DFT results

Cu (Fm-3m), O migration by the interstitial mechanism, under 1 bar of O2, as if the solution stayed dilute and no compound formed by PBEsol + harmonic transition-state theory on rescaled r2SCAN geometries and vibrations (remark: the same calculation in r2SCAN missed its lab check on diffusivities) -> log10 P (permeability in atoms/m/s, T = 100 °C) 6.3, log10 P (permeability in atoms/m/s, T = 400 °C) 11.5, log10 P (permeability in atoms/m/s, T = 800 °C) 14.0
hafnium mononitride (Fm$\bar{3}$m), $\mathrm{O_{i}}$ migration, H$_2$O/H$_2$ atmosphere at 1 bar per gas, treated as a dilute solid solution with no compound precipitation by r2SCAN+rVV10 + harmonic transition-state theory on rescaled r2SCAN geometries and vibrations (remark: not checked against measurements) -> log10 P (permeability in atoms/m/s, T = 100 °C) -32.5, log10 P (permeability in atoms/m/s, T = 400 °C) -8.8, log10 P (permeability in atoms/m/s, T = 800 °C) 2.3
ruthenium metal (P6$_3$/mmc), $\mathrm{Br_{i}}$ migration, along the fastest axis, which lies in the (001) plane, Br$_2$ pressure of 1 bar, dilute-solution approximation, ignoring compound phases by r2SCAN + harmonic transition-state theory (remark: not checked against measurements; the small cell strains the interstitial, raising its energy; the small cell strains the saddle, raising its energy) -> log10 P (permeability in atoms/m/s, T = 100 °C) -120.2, log10 P (permeability in atoms/m/s, T = 400 °C) -59.0, log10 P (permeability in atoms/m/s, T = 800 °C) -30.5
tantalum mononitride (P$\bar{6}$m2), $\mathrm{O_{i}}$ migration, fastest diffusion direction [001], 1 bar O$_2$, dilute limit assumed, compound formation neglected by PBEsol + harmonic transition-state theory on rescaled r2SCAN geometries and vibrations (remark: not checked against measurements; a lower path may have been missed) -> log10 P (permeability in atoms/m/s, T = 100 °C) -35.2, log10 P (permeability in atoms/m/s, T = 400 °C) -11.7, log10 P (permeability in atoms/m/s, T = 800 °C) -0.7